First-principles data

Task: estimate the MACE-MPA-0 (machine-learned potential) result for the lead germanide PbGe (F-43m).
Answer: G_VRH 10.88 GPa, Young's modulus (Voigt–Reuss–Hill average) 29.09 GPa, C11 39.24 GPa, C12 25.04 GPa, C44 14.48 GPa and Poisson's ratio (Voigt–Reuss–Hill average) 0.337

Q: What does PET-OMAD-S (machine-learned potential) give for the tantalum molybdenum sulfide Ta3MoS6 (R3)?
A: The G_VRH is 80.39 GPa, the Young's modulus (Voigt–Reuss–Hill average) is 203.9 GPa, the C11 is 201.0 GPa, the C12 is 93.34 GPa, the C13 is 117.4 GPa and the C33 is 292.2 GPa.